| Formula | Space group | System | Method | Remark | Result |
|---|---|---|---|---|---|
| underdense amorphous InGaZnO4 of density 5.24 g/cm³ | - | In atom (bonded to 6 O at 2.09 to 2.41 Å), quenched, defect-free, sample ID 7 | HSE06 on r²SCAN geometries | such values missed their lab check, which had only other elements; a learned potential made the glass | nuclear quadrupole interaction constant C_Q(¹¹⁵In) -225 MHz |
| loss of SiH from cyclo[CH(SiH)CHCHCHCH](a) to give Cp(a) + SiH(a) on δ-phase Ni2Si (Ni-terminated (100) surface, cell edges b < a < c) | - | - | r²SCAN+rVV10//rev-vdW-DF2 | the same calculation in rev-vdW-DF2 missed its lab check | barrier height from the adsorbed reactant to the transition state 0.66 eV |
| gas-phase dissociation AlPhCl → AlCl + Ph | - | - | r²SCAN-D4//ωB97X-D3(BJ) | not checked against measurements | bond cleavage energy at 0 K 2.00 eV |
| gaseous Nb(NtBu)Cl2 | - | name: (tert-butylimido)dichloroniobium | r²SCAN-D4//ωB97X-D3(BJ) | not checked against measurements; a ground state's spin is unsure | electron affinity (adiabatic) 1.57 eV; VDE (anion) 1.82 eV |
| (30-34) twin boundary in TaN of WC structure type | - | - | r2SCAN meta-GGA | not checked against measurements; a lower structure may exist; the cut leaves faces that lie above the crystal's plain ones | work of separation into two free surfaces 4.73 J/m2 |
| monoclinic HfO2 | - | hydrogen–hydrogen defect pair (H_i–H_i), charge -1, spin 1/2, about Ci symmetry, nucleus: Hf with 7 O at 2.04 to 2.25 Å, 4.39 Å from the atom with the most spin, mean of 2 alike | PBEsol on HSE06 geometries | hardly checked against measurements for such a metal; this charge is never the stable one; the orbital term is left out, and may be large; the isotropic part lacks core polarization | ¹⁷⁷Hf isotropic hyperfine parameter a_iso 20.1 MHz; ¹⁷⁷Hf anisotropic hyperfine parameter b (A∥ = a + 2b) 0.45 MHz |
| Ge | - | carbon–oxygen defect pair (C_Ge–O_i), at the measured lattice, charge 0, atom: Ge with 1 O at 1.77 Å, 1 C at 2.05 Å and 2 Ge at 2.49 Å, 1.8 Å from the defect | r²SCAN ΔSCF | such values missed their lab check; one k-point can split like atoms by about 0.3 eV | initial-state Ge 2p binding-energy shift with respect to the pristine crystal 0.20 eV; final-state relaxation contribution to the Ge 2p BE shift from the perfect-lattice value 0.35 eV |
| Mo(110), with half a layer of O in threefold hollows (2×1) | - | C atom (in C3H3N2; bonded to H, C and N; one of 2 alike) of reacted imidazole (split into C3H3N2 (on Mo) and H (on Mo)), coverage 0.89 per nm² | r²SCAN+rVV10 | other products may be lower | bond distance R(C–H) 1.08 Å; C-C bond distance 1.36 Å; bond distance R(C–N) 1.39 Å; perpendicular height above the outermost heavy atom of the adsorbate-free substrate 2.0 Å |
| Ta | P42/mnm | Si_i diffusion | optB86b-vdW on r²SCAN geometries | the same calculation in r2SCAN missed its lab check | E_saddle,max − E_sub 3.60 eV |
| gaseous LaI3 | - | name: lanthanum triiodide | B2GP-PLYP-D3(BJ)//ωB97X-D3(BJ) | not checked against measurements; probably a little low, as the bonds to iodine come out too short | EA_vert 1.65 eV; VDE (anion) 1.81 eV |
| AlIr | Pm-3m | randomly located oxygen interstitial defects (O_i), 2.8 defects per 100 lattice sites | LDA on PBEsol geometries | - | N(EF) 0.24 states/(eV atom) |
| step in which adsorbed CH3OH and adsorbed F react to give adsorbed CH3O and adsorbed HF on Ir(111) | - | - | harmonic transition-state theory on r²SCAN+rVV10//rev-vdW-DF2 | the same calculation in rev-vdW-DF2 missed its lab check on barriers | base-10 logarithm of the per-site reverse rate constant in s⁻¹ at 300 °C and unit coverages 12.7 |